DFT results

The recoil ejection of Ru from the surface of Ru(0001), with a quarter layer of O in hcp hollows (2×2) (single MD trajectory, 9.66 eV outward normal recoil of Ru (10 Ru-Ru, 1 Ru-O surface bonds, depth 1.14 Å below the top atom), cell area 1.01 nm², 0 K) was studied in r²SCAN molecular dynamics, where its restoring force on Ru at 13.82 fs equals 4.00 eV/Å, its restoring force on Ru at 25.67 fs equals 2.21 eV/Å, its restoring force on Ru at 41.13 fs equals 2.60 eV/Å, its restoring force on Ru at 58.47 fs equals 2.69 eV/Å, its restoring force on Ru at 76.47 fs equals 2.25 eV/Å and its restoring force on Ru at 97.47 fs equals 1.95 eV/Å.